crystal & symmetry & case & theory & result \\
\hline
ZrSnSe4 & C2/m & +1% uniaxial strain along [001] & r²SCAN+D3(BJ) & unit-cell edge length a 13.90 angstrom; lattice constant b 3.787 angstrom; lattice parameter c 6.755 angstrom; volumetric mass density 5.552 g cm⁻³; mean distance to the closest neighbouring atom 2.690 angstrom; distance from selenium to the closest atom in its first coordination shell 2.685 angstrom \\
GaB3N3P & Pmm2 & - & HSE06@PBE & theoretical electronic band gap 2.37 eV \\